DFT results

the reaction Ir(CH2CHCH2)3* → Ir(CH2CHCH2)2(CH2CHCH)* + H* on Ir(100) by rev-vdW-DF2 -> C-H separation at the saddle point for the dissociating bond 1.47 Å, TS imaginary mode frequency with a frozen slab (absolute value) 712 1/cm, net charge on the adsorbate at the saddle point (Bader partitioning) 0.10 e, ΔZPE‡ (forward) -0.16 eV
reaction Rh(acac)(cod)* + O* → Rh(cyclo[CH2CH2CHCHCH2CHCHCH])(acac)* + OH* on Rh(111) precovered with 7.6 O per nm², 1.57 nm² cell, acac: acetylacetonate, cod: 1,5-cyclooctadiene by rev-vdW-DF2 (remark: the layer has a lower arrangement that the search missed; the layer rearranges into a higher form than its reference, and a lower one may exist; the search may have missed a lower arrangement of the layer) -> C-H separation at the saddle point for the dissociating bond 1.54 Å, dTS(H-O), forming bond 1.09 Å, TS imaginary mode frequency with a frozen slab (absolute value) 574 1/cm, net charge on the adsorbate at the saddle point (Bader partitioning) -0.23 e, ΔZPE‡ (forward) -0.18 eV